Calculated properties

formula; symmetry; case; theory; remark; result
a-In-Ga-O (cation ratio In:Ga = 1:2); -; "O atom (neighbours Ga at 1.78 Å (which has 4 O), Ga at 1.84 Å (4 O), In at 2.25 Å (6 O); 3.31 Å from the defect) at an O vacancy holding one H (charge -1; as H on metal; the missing O was bonded to 3 Ga; nearest metals Ga at 2.0 Å, Ga at 2.0 Å, Ga at 2.6 Å, In at 3.2 Å and Ga at 3.3 Å)"; DFT-r2SCAN; "not checked against measurements; a learned potential made the glass; metals trap two of the electrons, and in HSE06 such forms are almost never as stable as charge +1; without the cell's charged background, about 0.2 eV higher per unit of positive charge; with the core hole its sign may differ"; "initial-state O 1s binding-energy shift (relative to its element's mean in the defect-free film) 0.04 eV; initial-state O 1s binding-energy shift (relative to the same atom without the defect) -0.41 eV"
C; Fd-3m; Si on C's site next to interstitial H, net spin 1 μB at charge 0 and 0 μB at charge -1, in a metastable form at charge 0; DFT-HSE06; the pair isn't bound at some charges; "transition level above valence band (0/-1) 3.32 eV; transition level below conduction band (0/-1) 1.98 eV"
diamond cubic Si; -; Se_{Si}-Au_{Si}, charge +1, spin 1, about C3v symmetry, nucleus: Se with 3 Si at 2.42 to 2.43 Å and 1 Au at 2.74 Å, part of the defect, 2.74 Å from the atom with the most spin; DFT-HSE06; "the ground state is unsure; the isotropic part lacks core polarization; in a test radical the isotropic part was over 25% off the all-electron value"; "isotropic ⁷⁷Se hyperfine coupling a -16.9 MHz; axial ⁷⁷Se hyperfine coupling b (A∥ = a + 2b) -2.16 MHz"
amorphous InGaZnO4 (cooled at 3 K/ps); -; "Ga atom (bonded to 4 O; 3.74 Å from the defect) at an O vacancy (charge 0; the missing O was bonded to 1 In, 1 Ga and 1 Zn; nearest metals Ga at 1.6 Å, Zn at 1.6 Å, In at 1.9 Å, Ga at 3.5 Å and Ga at 3.6 Å)"; DFT-r2SCAN; "not checked against measurements; a learned potential made the glass; with the core hole its sign may differ"; "initial-state Ga 1s binding-energy shift (relative to its element's mean in the defect-free film) 0.17 eV; initial-state Ga 1s binding-energy shift (relative to the same atom without the defect) -0.01 eV"
Hf0.5Zr0.5O2 (polar orthorhombic, No. 29) doped with Sr and W on 6.25% and 6.25% of the cation sites respectively; -; 0 GPa, Hf14Zr14Sr2W2O64 quasirandom supercell, single configuration, single domain, 1-axis on the long axis, 3-axis on the polarization vector as defined from cubic fluorite; DFT-PBEsol; not checked against measurements; "piezoelectric constant e33 -1.62 C/m²; piezoelectric constant e31 -2.03 C/m²; piezoelectric constant e32 -1.63 C/m²; piezoelectric constant e15 -0.26 C/m²; piezoelectric constant e24 0.74 C/m²"
Mn migration along the fcc Rh Σ11 (113)[1-10] symmetric tilt GB; -; -; RPBE; the same calculation in r2SCAN missed its lab check; "activation energy including any defect formation (along [1-10]) 2.16 eV; activation energy including any defect formation (along [33-2]) 2.93 eV; activation energy in the easiest direction minus the bulk's -1.17 eV; activation energy in the easiest direction minus the bulk's, plus the segregation energy -1.23 eV"
α-cristobalite SiO2(101) with 4.9 single silanols per nm²; -; "band of the Al-O stretch of O bonded to Al and Hf (mixed with the Hf-O stretch of OH bonded to Hf; one mode per cell) at the reacting site after the step Hf-O-H* + AlMe3 → Hf-O-AlMe2* + CH4 (earlier: HfCl4 binds at O-H and loses Cl as HCl, then H2O replaces the grafted group's Cl with OH, releasing HCl (three times)), 1.6 nm² cell"; DFT-PBEsol; "such values missed their lab check in r2SCAN+rVV10; the product may have lower forms; less sure, as it couples to atoms that were held"; harmonic wavenumber 637 cm-1
the gas-phase ligand exchange Ti(N(CH3)2)4 + SiH(CH3)3 → TiH(N(CH3)2)3 + Si(CH3)3(N(CH3)2); -; -; ωB97X-D3(BJ); -; "reaction entropy at 298 K and 1 bar 6.5 J/(mol K); zero-point contribution to the reaction enthalpy -0.4 kJ/mol"
Al2Au; Fm-3m; suspended 1.49 nm diameter [110]-oriented nanowire, periodic Al27Au14 cell of 41 atoms, current parallel to the wire at 300 K, weighted by atomic-sphere projections; DFT-r2SCAN; partly reconstructed from the ideal cut; share of the ballistic conductance (on the undercoordinated atoms) 65.0 %
Si DB with Si_2O backbonding near the HfSiO4/Si(001) interface; -; 0.6 Å into the Si from interface 2, the lower (001) face of Si against HfSiO4, total charge 0, reaction: Si• + HCl → Si-Cl + H; r2SCAN+rVV10; "one path at one site in one model; the released atom ends up bonded, not free; an end point may not be fully relaxed; the path dips below its end; not checked against measurements"; reaction energy (final less initial state) -0.27 eV
amorphous In-Ga-Zn-O (In:Ga:Zn = 10:1:1); -; "O vacancy (charge +1; the missing O was bonded to 3 In; nearest metals In at 2.2 Å, In at 2.3 Å, In at 2.8 Å, Zn at 3.6 Å and In at 3.7 Å)"; DFT-HSE06; "not checked against measurements; a learned potential made the glass; it may ionize in a larger cell"; energy relative to the mean of the two neighbouring charge states (positive if this form is never stable) 0.98 eV
monoclinic HfO2; P21/c; F on O's site next to Lu on Hf's site, on the O site with 3 Hf neighbours at a mean 2.08 Å, net spin 1 μB at charge +1 and 0 μB at charge 0; HISS + one-dimensional multiphonon theory with HSE06 coupling; "the host also self-traps holes; from an extrapolated curve; near or past the s-wave limit, so it only shows fast capture; such values missed their lab check badly, and real capture can be far faster"; direct multiphonon capture cross-section at 300 K (hole capture at charge 0) 8.9e-15 cm²
amorphous Ga-Zn oxide (Ga:Zn = 1:5); -; "Ga atom (with a share of the trapped electrons; neighbours O at 1.83, 1.85 and 1.99 Å; nearest metal Ga at 2.42 Å; 1.27 Å from the defect) at an O vacancy (charge 0; the missing O was bonded to 2 Ga and 1 Zn; nearest metals Ga at 1.3 Å, Ga at 1.5 Å, Zn at 2.6 Å, Zn at 3.1 Å and Zn at 3.1 Å)"; LAK on r2SCAN geometries; "such values missed their lab check; a learned potential made the glass"; "quadrupole coupling C_Q of ⁷¹Ga 30.7 MHz; field-gradient asymmetry η 0.65"
gas-phase addition reaction of MoO2Br2 with HBr giving MoO(OH)Br3; -; -; transition-state theory with Eckart tunneling on CCSD(T)//ωB97X-D3(BJ); "not checked against measurements; part of the path wasn't followed, so the barrier may be higher; may be far slower at low pressure; its basis overbinds saddles with such heavy atoms, so the barrier is probably too low"; "log10 of the rate constant in cm³ molecule⁻¹ s⁻¹ (100 °C, high-pressure limit) -22.4; log10 of the rate constant in cm³ molecule⁻¹ s⁻¹ (200 °C, high-pressure limit) -20.6; log10 of the rate constant in cm³ molecule⁻¹ s⁻¹ (300 °C, high-pressure limit) -19.4; log10 of the rate constant in cm³ molecule⁻¹ s⁻¹ (400 °C, high-pressure limit) -18.5"
inward transport of phosphorus atoms at the (111)-oriented palladium surface; -; 1.7 P nm⁻², initial state: lowest-energy site ≤ 2.15 Å deep, final state: lowest-energy site 2.15–4.3 Å deep; r2SCAN+rVV10 on rescaled rev-vdW-DF2 geometries; not checked against measurements; overall barrier (without zero-point energy) 3.36 eV
dissociation of adsorbed Si2H6 into adsorbed SiH3SiH2 and H on the F-covered, Si-terminated TaSi2(10-12) surface (15.7 F nm⁻²); -; 1.53 nm² surface supercell; r2SCAN+rVV10//rev-vdW-DF2; "the same calculation in rev-vdW-DF2 missed its lab check on clean surfaces' barriers; the layer has a lower arrangement that the search missed; the surface itself rearranges; counts from the reactant's rearranged layer; the search may have missed a lower arrangement of the layer; may include a further rebuilding of the surface"; energy of the transition state relative to the gas-phase reactant 0.30 eV
clean Ir(111) surface; -; "band of the twist of CH2 bonded to C and Ir (mixed with the rock of CH3 bonded to C; one mode per cell) at the reacting site after the step ZnEt* → Zn* + Et* (earlier: ZnEt2 dissociates at its bond to Et), 1.0 nm² supercell"; DFT-PBEsol; "such values missed their lab check in r2SCAN+rVV10; the product may have lower forms"; harmonic wavenumber 856 cm-1
a-In-Zn-O (cation ratio In:Zn = 5:1); -; "In atom (bonded to 5 O; 2.91 Å from the defect) at interstitial H (charge -1; as H on metal; nearest metals In at 1.9 Å, In at 2.0 Å, In at 2.9 Å, In at 3.1 Å and In at 3.3 Å)"; DFT-r2SCAN; "not checked against measurements; a learned potential made the glass; usually not the lowest form at this charge; includes a lasting rearrangement of the glass; without the cell's charged background, about 0.2 eV higher per unit of positive charge; with the core hole its sign may differ"; "initial-state In 1s binding-energy shift (relative to its element's mean in the defect-free film) -0.18 eV; initial-state In 1s binding-energy shift (relative to the same atom without the defect) 0.15 eV"
dissociation of adsorbed CH3CH(CH3)OH into CH3C(CH3)OH* and H* on Ru(0001) bearing 1.3 2,4-dimethylpentadienyl per nm²; -; 1.59 nm² cell, dmpd: 2,4-dimethylpentadienyl; optB88-vdW//rev-vdW-DF2; the same calculation in rev-vdW-DF2 missed its lab check on clean surfaces' barriers; activation barrier from the adsorbed reactant 0.94 eV
reaction Ni(tmeda)Cl2* → Ni(tmeda)Cl* + Cl* on Al/Ni-terminated NiAl(110) precovered with 7.3 CH3 per nm²; -; 1.64 nm² cell, tmeda: tetramethylethylenediamine; harmonic transition-state theory on r2SCAN+rVV10//rev-vdW-DF2; "the same calculation in rev-vdW-DF2 missed its lab check on clean surfaces' barriers; any barrier to entering the layer is left out; only an estimate, as no saddle converged; may be too fast, as any rise to the separated fragments isn't counted; may be bound too weakly, as this method favours another spin"; log10 of the reaction probability per collision from the gas (300 °C, if the layer doesn't block it) -2.5
(0001) surface of β-Si3N4 terminated by Cl (6.0 nm⁻²) and NH (6.0 nm⁻²); -; "etch step (*N)SiCl3 + HCl(g) → *NH + SiCl4(g) (HCl breaking the last Si-N back bond; once the site has reacted with 2 HCl), 1.50 nm² supercell"; transition-state theory on rev-vdW-DF2//r2SCAN+rVV10; "r2SCAN+rVV10 missed its lab check on barriers; includes the strain of a crowded layer"; "log10 of the rate of crossing the barrier in s⁻¹ (from the gas at 1 Torr, per free site, 25 °C) -15.0; log10 of the rate of crossing the barrier in s⁻¹ (from the gas at 1 Torr, per free site, 250 °C) -7.6; log10 of the rate of crossing the barrier in s⁻¹ (from the gas at 1 Torr, per free site, 600 °C) -3.6; log10 of the rate constant of crossing the barrier in s⁻¹ (from the adsorbed state, 25 °C) -8.6; log10 of the rate constant of crossing the barrier in s⁻¹ (from the adsorbed state, 250 °C) -0.3"
the reaction SiH3N(CH3)2* → SiH2N(CH3)2* + H* on Ru/Si-terminated CsCl-type RuSi(110) precovered with 2.1 tmm per nm²; -; 0.97 nm² cell, tmm: trimethylenemethane; harmonic transition-state theory on optB88-vdW//rev-vdW-DF2; "the same calculation in rev-vdW-DF2 missed its lab check on clean surfaces' barriers; may be too fast, as any rise to the separated fragments isn't counted"; log10 of the reaction probability per collision from the gas (300 °C, if the layer doesn't block it) 0.0
clean W(110) surface; -; "surface W atom (bonded to 10 W, and to N of the adsorbate; 0.2 Å above the adsorbate-free surface's top heavy atom; one of 3 alike) beside intact adsorbed Hf(NEtMe)4, surface coverage 0.67 nm⁻²"; RPBE ΔSCF on r2SCAN+rVV10 geometries; its lab check passed, but had no case like this; "core-level W 4f7/2 binding energy (from the Fermi level, calibrated to one measured line) 31.29 eV; core-level W 4f7/2 binding-energy shift (relative to the substrate's own line) -0.10 eV"
cubic In2O3; -; Zn_{In}-N_{O}, +1 charge state, spin-1/2, at the In site with 6 O neighbors at an average distance of 2.19 Å, near-C1 symmetry; DD-PBE0 on HSE06 geometries; -; "net spin on all the In atoms 0.00 electrons; net spin on all the N atoms 0.67 electrons; net spin on all the O atoms 0.32 electrons; net spin on all the Zn atoms 0.01 electrons"